compound	space group	case	functional	remark	defect formation energy [eV]
FeNi5	Amm2	neutral Fe-on-Ni antisite (site 3 of 5), supercell size: 36 atoms, chemical potential limit: Fe-rich	DFT (PBEsol)	-	-0.14
Zr2AlC	R-3m	neutral Zr-on-Al antisite, 28-atom cell, from the pure elements	DFT (PBEsol)	-	1.03
WPt4Cu3	C2/m	neutral Pt vacancy defect, 32-atom cell, chemical potentials of the pure elements	PET-MAD-S 1.6 (machine-learned potential)	-	2.19
Ti4Nb3N7	C2/m	neutral Nb vacancy defect (site 2 of 2), 42-atom cell, chemical potentials of the pure elements	vdW-DF-cx	doubtful: it includes the strain energy of another functional's geometry	1.92
ordered Sn0.125Ge0.875Se0.875Te0.125	Pmm2	neutral Se vacancy defect (site 4 of 5), 32-atom cell, chemical potentials of the pure elements	PET-OMAD-S (machine-learned potential)	doubtful: the cells may differ in a second way, such as a distortion that only some of them made, so their differences needn't come from the stated change	1.55
Zr3Pt4Sb4	I-42m	neutral Zr vacancy defect (site 2 of 2), 33-atom cell, chemical potentials of the pure elements	PET-OMat-S (machine-learned potential)	-	3.10
K2CdSn	Cmcm	neutral Sn vacancy, 32-atom cell, from the pure elements	r2SCAN meta-GGA	doubtful	1.77
PtPd2Te3Se3	-	neutral Pt-on-Te antisite in a sheet, 36-atom cell, chemical potentials of the pure elements	DFT-LDA	doubtful: it includes the strain energy of another functional's geometry	2.17
FePt2Ni5	Cmmm	neutral Ni vacancy defect (site 2 of 3), 32-atom cell, chemical potentials of the pure elements	r2SCAN meta-GGA	-	1.47
CaPdNi3B	P6/mmm	neutral Pd vacancy defect, 36-atom cell, chemical potentials of the pure elements	r2SCAN meta-GGA	-	1.61
La2NiN2	I4/mmm	neutral N vacancy defect, 25-atom cell, chemical potentials of the pure elements	HSE06 hybrid DFT	doubtful: it includes the strain energy of another functional's geometry	2.65
SrAg8Ga4	C2/m	neutral Ag vacancy defect (10-fold site), 26-atom cell, chemical potentials of the pure elements	rev-vdW-DF2	doubtful: it includes the strain energy of another functional's geometry	0.51